transition-state theory on r2SCAN+rVV10 gives a single tantalum atom on the (100) face of aluminum (remark: this method missed its lab check on barriers; a lower site may have been missed; the adatom is metastable, as it's lower once it enters or rearranges the surface; the prefactor is assumed, and may be tenfold off) a rate per path of exchange with a surface atom (25 °C) of 1.8e+10 s⁻¹, a rate per path of exchange with a surface atom (100 °C) of 7.3e+10 s⁻¹ and a rate per path of exchange with a surface atom (250 °C) of 3.9e+11 s⁻¹. transition-state theory on RPBE with r2SCAN+rVV10's prefactor gives a lone W adatom on the Mg-alloyed Cu(111) surface, with Mg in 25% of top-layer sites (remark: not checked against measurements; functionals disagree on its spin; the added element's arrangement is assumed; the prefactor is assumed, and may be tenfold off) a rate per path of exchange with a surface atom (25 °C) of 4800 s⁻¹, a rate per path of exchange with a surface atom (100 °C) of 270000 s⁻¹, a rate per path of exchange with a surface atom (250 °C) of 2.7e+07 s⁻¹ and a rate per path of exchange with a surface atom (400 °C) of 3.4e+08 s⁻¹. transition-state theory on RPBE predicts that a single Ta adatom on Au(111) under 1.5% of biaxial compression (remark: not checked against measurements; a lower route may have been missed; a lower site may have been missed; the adatom is metastable, as it's lower once it enters or rearranges the surface; the prefactor is assumed, and may be tenfold off; only a scale, as the barrier is under 3 kT) has a rate per path of exchange with a surface atom (25 °C) of 2.1e+12 s⁻¹, a rate per path of exchange with a surface atom (100 °C) of 3.3e+12 s⁻¹, a rate per path of exchange with a surface atom (250 °C) of 5.9e+12 s⁻¹ and a rate per path of exchange with a surface atom (400 °C) of 8.7e+12 s⁻¹.